First-principles data

Task: estimate the BLYP result for a (0 1 0)-oriented surface of β-TaNO (film thickness 5.0 Å).
Answer: ionization potential 2.90 eV